{"compound": "4H-SiC", "system": "beryllium-arsenic pair (BeSi–AsSi), energetically preferred configuration in each charge state", "method": "HSE06", "remark": "not checked against measurements", "relaxation volume ΔV_rel of the 0 charge state [Å3]": 1.4, "strain derivative of the formation energy in charge state 0 under tensile biaxial strain in the (001) plane [meV/%]": -26, "minimum ∂E_form/∂ε over orientations, uniaxial tension along [100] with lateral relaxation, charge state 0 [meV/%]": -26, "dE_f/dε for uniaxial stress ∥ [100] (ε > 0 in tension, q = 0, max. over orientations) [meV/%]": -2}
{"compound": "zircon-type HfSiO4", "system": "yttrium-lanthanum pair (YHf–LaHf), energetically preferred configuration in each charge state", "method": "HSEsol", "remark": "not checked against measurements", "relaxation volume ΔV_rel of the 0 charge state [Å3]": 25.8}
{"compound": "corundum (Al2O3)", "system": "vacancy-zinc pair (VO–ZnAl), energetically preferred configuration in each charge state", "method": "DD-r²SCAN", "remark": "not checked against measurements", "relaxation volume ΔV_rel of the 0 charge state [Å3]": 3.2}
{"compound": "β-Si3N4", "space_group": "P63/m", "system": "Ge on Si's site next to Hf on Si's site, in its lowest form at each charge", "method": "HSE06", "remark": "not checked against measurements", "charge-state -2 relaxation volume, Fermi level pinned to the valence band edge [Å3]": 16.4, "relaxation volume for q = -2, EF at the CBM [Å3]": 12.0, "change in formation energy per unit tensile biaxial strain in the (001) plane for charge state -2 with the Fermi level at the valence band maximum [meV/%]": -608, "strain derivative of the defect formation energy for uniaxial stress along [100] (tensile strain positive), charge state -2, EF at the VBM, minimum over defect orientations [meV/%]": -268, "upper limit over orientations of the formation energy vs. tensile strain slope, uniaxial stress along [100], charge -2, Fermi energy at the valence band edge [meV/%]": -85}
{"compound": "wurtzite AlN", "system": "zirconium-scandium pair (ZrAl–ScAl), energetically preferred configuration in each charge state", "method": "HSE06", "remark": "not checked against measurements", "charge-state -1 relaxation volume, Fermi level pinned to the valence band edge [Å3]": 17.3, "relaxation volume for q = -1, EF at the CBM [Å3]": 10.3, "change in formation energy per unit tensile biaxial strain in the (001) plane for charge state -1 with the Fermi level at the valence band maximum [meV/%]": -610, "strain derivative of the defect formation energy for uniaxial stress along [100] (tensile strain positive), charge state -1, EF at the VBM, minimum over defect orientations [meV/%]": -220, "upper limit over orientations of the formation energy vs. tensile strain slope, uniaxial stress along [100], charge -1, Fermi energy at the valence band edge [meV/%]": -215}
{"compound": "bcc W", "system": "vacancy-platinum pair (VW–PtW), in the lowest-energy configuration along its migration path", "method": "PBEsol", "remark": "this method missed its lab check", "relaxation volume ΔV_rel [Å3]": -6.7}
{"compound": "diamond cubic Si", "space_group": "Fd-3m", "system": "fluorine-bismuth pair (F_i–Bi_Si), energetically preferred configuration in each charge state", "method": "DD-r²SCAN", "remark": "the pair may not be bound", "charge-state +2 relaxation volume, Fermi level pinned to the valence band edge [Å3]": 29.1, "relaxation volume for q = +2, EF at the CBM [Å3]": 23.6, "lower bound over defect orientations of the formation energy change per unit tensile biaxial strain in the (001) plane, charge +2, Fermi level at VBM [meV/%]": -231, "biaxial strain coefficient of the defect formation energy ((001) plane, tensile positive), highest value over all orientations, charge state +2, Fermi energy at the valence-band edge [meV/%]": -220, "strain derivative of the defect formation energy for uniaxial stress along [110] (tensile strain positive), charge state +2, EF at the VBM, minimum over defect orientations [meV/%]": -152, "upper limit over orientations of the formation energy vs. tensile strain slope, uniaxial stress along [110], charge +2, Fermi energy at the valence band edge [meV/%]": -63}
{"compound": "zinc-blende AlAs", "space_group": "F-43m", "system": "Be on Al's site next to Be on Al's site, in its lowest form at each charge", "method": "r2SCAN", "remark": "not checked against measurements", "charge-state -1 relaxation volume, Fermi level pinned to the valence band edge [Å3]": -20.8, "relaxation volume for q = -1, EF at the CBM [Å3]": -17.6, "lower bound over defect orientations of the formation energy change per unit tensile biaxial strain in the (001) plane, charge -1, Fermi level at VBM [meV/%]": 93, "biaxial strain coefficient of the defect formation energy ((001) plane, tensile positive), highest value over all orientations, charge state -1, Fermi energy at the valence-band edge [meV/%]": 124, "strain derivative of the defect formation energy for uniaxial stress along [110] (tensile strain positive), charge state -1, EF at the VBM, minimum over defect orientations [meV/%]": 32, "upper limit over orientations of the formation energy vs. tensile strain slope, uniaxial stress along [110], charge -1, Fermi energy at the valence band edge [meV/%]": 90}
{"compound": "monoclinic Ga2O3", "system": "magnesium-beryllium pair (MgGa–BeGa), energetically preferred configuration in each charge state", "method": "HSE06", "remark": "not checked against measurements", "charge-state -1 relaxation volume, Fermi level pinned to the valence band edge [Å3]": -3.0, "relaxation volume for q = -1, EF at the CBM [Å3]": -10.4}
{"compound": "quartz (SiO2)", "space_group": "P3_221", "system": "potassium-carbon pair (K_i–C_O), energetically preferred configuration in each charge state", "method": "r2SCAN", "remark": "depends on the cell's size; not checked against measurements", "charge-state +1 relaxation volume, Fermi level pinned to the valence band edge [Å3]": 40.8, "relaxation volume for q = +1, EF at the CBM [Å3]": 55.7}
{"compound": "zincblende GaP", "space_group": "F-43m", "system": "silicon dopant on a phosphorus site (SiP), energetically preferred configuration in each charge state", "method": "r2SCAN", "remark": "not checked against measurements", "charge-state -1 relaxation volume, Fermi level pinned to the valence band edge [Å3]": 3.7, "relaxation volume for q = -1, EF at the CBM [Å3]": 6.8, "change in formation energy per unit tensile biaxial strain in the (001) plane for charge state -1 with the Fermi level at the valence band maximum [meV/%]": -23, "formation energy strain slope, uniaxial tension ∥ [110], q = -1, EF − E_VBM = 0 [meV/%]": -11}
{"compound": "Ni2Si", "space_group": "Pnma", "system": "argon in an interstitial position (Ar_i), most stable site, Ar takes a site of Si and pushes that atom out, Ar next to 9 Ni and 1 Si, host Si/Ni displaced off the lattice sites", "method": "r2SCAN", "remark": "rough, from a coarse k-mesh", "relaxation volume ΔV_rel [Å3]": 30.9}